## amorphous InGaZnO₄ with a low mass density of 5.24 g cm⁻³, In atom (bonded to 5 O; 3.70 Å from the defect) at interstitial H (charge -1; as H on metal; nearest metals In at 1.8 Å, Zn at 2.7 Å, Zn at 2.7 Å, Ga at 2.9 Å and Ga at 3.3 Å)
r2SCAN meta-GGA results
remark: such values missed their lab check, which had only other elements; a learned potential made the glass; usually not the lowest form at this charge
C_Q(¹¹⁵In): 176 MHz
EFG tensor asymmetry: 0.26